Calculated properties

Task: estimate the transition-state theory on r2SCAN+rVV10 result for the reaction O-H* + MoCl5 → O-MoCl4* + HCl at a full inhibitor layer of bis(dimethylamino)dimethylsilane (bound by SiMe2(NMe2)2 + H* → SiC4H12N* + C2H7N; 1.7 per nm²), less one molecule per cell, on amorphous HfO<sub>2</sub> with 6.7×10¹⁴ OH/cm² (1.19 nm² slab cell, gas phase at 10 Pa) (remark: not checked against measurements; an unconfirmed saddle; its electronic state is in doubt; one patch of a glass that a learned potential made; with estimated vibrations).
Answer: log10 of the net rate per site in s⁻¹, ignoring competing reactions (250 °C) 4.1, log10 of the net rate per site in s⁻¹, ignoring competing reactions (400 °C) 4.1 and log10 of the net rate per site in s⁻¹, ignoring competing reactions (550 °C) 4.0